Computed values

| crystal | symmetry | functional | result |
|---|---|---|---|
| tetragonal LaAgGe2Al | No. 119 | PET-OMat-S (machine-learned potential) | G_H 25.31 GPa; VRH Young's modulus 68.25 GPa; single-crystal elastic constant C11 126.5 GPa; single-crystal elastic constant C12 48.86 GPa; single-crystal elastic constant C13 57.36 GPa; single-crystal elastic constant C33 98.31 GPa |
| BaAl2HfO6 | R-3 | GGA-PBEsol | G_H 55.66 GPa; VRH Young's modulus 143.8 GPa; single-crystal elastic constant C11 273.8 GPa; single-crystal elastic constant C12 83.80 GPa; single-crystal elastic constant C13 40.70 GPa |
| monoclinic C18H14N2O2S2 | No. 14 | SevenNet-0+D3(BJ) (machine-learned potential) | G_H 6.20 GPa; VRH Young's modulus 16.65 GPa; VRH Poisson's ratio 0.343 |
| monoclinic Cd2Sn3O8 | No. 12 | r²SCAN | G_H 36.12 GPa; VRH Young's modulus 98.30 GPa; VRH Poisson's ratio 0.361; aggregate compressional wave velocity V_P 5.004 km s⁻¹; shear sound speed (polycrystalline) 2.336 km s⁻¹ |